Calculated properties

crystal; space group; functional; result; measured
N2SnSr; R-3m; hybrid DFT (HSE06); calculated energy band gap 2.2 eV; -
CuF4Sr; I4/mcm; DFT (r2SCAN); "spin polarisation of the current along its most favourable direction 0.0 %; max. AM spin splitting 0.00 eV; mean altermagnetic band splitting 0.000 eV; energy of the lowest non-altermagnetic order relative to the lowest altermagnetic order -1.2 meV per magnetic atom"; -
Hf(AsO4)Cl; P4/nmm; DD-r²SCANH with spin-orbit coupling; calculated energy band gap 7.8 eV; -
lithium cobalt silicate (Li2CoSiO4); P21; r²SCAN+U; average volume per atom 10 Å³/atom; -
NbWB; Cmcm; DFT (PBE); calculated energy band gap 0.0 eV; -
cesium lithium chromate (CsLiCrO4); F-43m; r²SCAN+rVV10; "ρ 3.07 g/cc; decomposition energy (negative if stable) 56 meV atom⁻¹; cohesive energy E_c 4.65 eV/atom"; -
AgCs; Pm-3m; DFT (PBE); "ρ 4.30 g/cc; decomposition energy (negative if stable) 63 meV atom⁻¹; cohesive energy E_c 1.56 eV/atom; DOS(E_F) 0.04 per eV per atom"; -
lithium hydrogen sulfide (LiHS); Ama2; DFT (r2SCAN); ΔH_f -0.9 eV/atom; LiHS (phase not stated): formation enthalpy -60.1 kcal/mol (298 K)
CuLi10O8; P1; DFT (r2SCAN); net magnetic moment μ 0.0 μB/atom; -
Mg3SiO4F2; Pnma; DFT (r2SCAN); ΔH_f -3.3 eV/atom; -
AuBi3Gd4; Pm-3m; DFT (r2SCAN); B_0 58 GPa; -
Na(H2SO4)(HSO4); P1; r²SCAN+rVV10; calculated energy band gap 6.4 eV; -
Cr2Si6Ti; C222; DFT (PBE); net magnetic moment μ 0.0 μB/atom; -
Fe2Li3O5; P1; r²SCAN+U; calculated energy band gap 0.7 eV; -
lutetium(III) selenide (Lu2Se3); Pnma; hybrid DFT (HSE06); calculated energy band gap 1.1 eV; -
Cr2F9KMg; P3m1; r²SCAN+U; decomposition energy (negative if stable) 17 meV atom⁻¹; -